formula & space group & case & theory & remark & result \\
\hline
CdZn2O3 & Cm & - & DFT-LDA & doubtful: it includes the strain energy of another functional's geometry & formation energy -1.50 eV/atom \\
BeZnO2 & P3m1 & - & GLLB-SC & - & calculated band gap 4.16 eV \\
LuScGa2O6 & P-3m1 & - & PW91 & - & electron effective mass 0.35 m_e \\
Ga2SeS & P-3m1 & two-dimensional crystal, 1 layer & vdW-DF2 & doubtful & electron affinity 4.08 eV \\
Cr5Te3S5 & Cm & - & GGA-PBEsol & - & magnetic moment 1.07 μB/atom \\
Ga2LaYO6 & R32 & - & MACE-MPA-0 (machine-learned potential) & - & volume 11.8 Å³/atom \\
GeSb2S4 & R3m & - & HSE06@PBE & - & calculated gap between filled and empty levels 0.114 eV \\
CoMg4O5 & Immm & - & GGA-PBE & - & formation energy -2.30 eV/atom \\